DFT results

formula & symmetry & theory & remark & formation energy [eV/atom] \\
\hline
Br4 Cl4 Mg1 Na4 Zn1 & Immm & rMS-RPBEl & doubtful: it includes the strain energy of another functional's geometry & -1.5 \\
Pb4 Se1 Sn1 Te4 & I4mm & HSE06 & - & -0.4 \\
Ag1 Ni3 Pt2 Rh3 & Cm & r²SCAN+rVV10 & doubtful: it includes the strain energy of another functional's geometry & 0.1 \\
Fe1 In12 Os3 & Amm2 & PET-OMat-S (machine-learned potential) & - & 0.0 \\